According to MACE-MPA-0 (machine-learned potential), BaAu2SiSe4 in I222 has an E_f of -0.74 eV/atom.
At the r²SCAN level, LiAlSe2 in Fdd2 shows an optical transition energy (median) of 6.743 eV.
At the MACE-MPA-0 (machine-learned potential) level, Fe3CoNi4 in C2/m shows a Voigt–Reuss–Hill shear modulus of 93.12 GPa, a modulus of elasticity (Hill average) of 240.4 GPa, a Poisson's ratio (Hill) of 0.291, an aggregate compressional wave velocity V_P of 6.114 km s⁻¹, a transverse sound velocity v_t of the polycrystalline aggregate of 3.320 km s⁻¹ and a Debye temperature from elastic constants of 491.0 K.
At the MACE-MPA-0 (machine-learned potential) level, MoZn4Cd2 in I4/mmm shows a B_0 of 111 GPa.
According to GGA-PBEsol, ordered Hf0.5Zr0.5O2 in P-4m2 ((001) biaxial strain, ε = +2.4%) has an average electron effective mass of 0.76 m_e.
According to optB88-vdW, RuSe2 in P-3m1 has an average DOS within approximately ±0.2 eV of the Fermi level of 1.401 states/eV per atom, a ⟨v_F⟩ of 2.481 10⁵ m/s, a Voigt–Reuss–Hill shear modulus of 19.95 GPa, a modulus of elasticity (Hill average) of 53.63 GPa, an energy relative to the pyrite phase of 244.3 meV atom⁻¹ and a Poisson's ratio (Hill) of 0.344.
According to GGA-PBEsol, ordered CdSe0.125Te0.875 in Fmm2 has a volume per atom of 33.5 A^3/atom.
According to TM, Sb4TeSe3I4 in P3m1 has a harmonic average of the effective mass of holes over crystal directions of 0.636 m_e.
At the HSE06 level, TlGaTe2 in Ama2 (on the lattice of CsGaTe2) shows an average electron effective mass of 0.59 m_e.
At the rSCAN level, tetragonal PtS ((001) biaxial strain, ε = -0.75%) shows an average electron effective mass of 1.08 m_e.
At the r2SCAN+rVV10 level, beta-PbO in Pbcm ((100) biaxial strain, ε = +2.4%) shows a d_max from O to its first coordination shell of 2.516 Å and a strain along the (100) plane normal of -1.274 %.
According to SevenNet-l3i5 (machine-learned potential), Sc2W2BC2 in P1 has a volume per atom of 13.5 A^3/atom.
At the r²SCAN level, Ga5N2As2Sb in Cm shows a volume per atom of 18.5 A^3/atom.
At the HSE06 level, Pb3Zn2STe4 in R3m shows a calculated bandgap of 0.79 eV.
At the r²SCAN level, Cu3Sn in P63/mmc ((11-20) biaxial strain, ε = -1.2%) shows a reflectivity at 589 nm of 60.04 %, a n at 589 nm of 2.890, a k (589 nm) of 3.714, a n at 193 nm of 1.273 and a k (193 nm) of 2.057.
At the HSE06 level, SrSbVO5 in P-1 ((100) biaxial strain, ε = -2%) shows a volume per atom of 15.7 A^3/atom.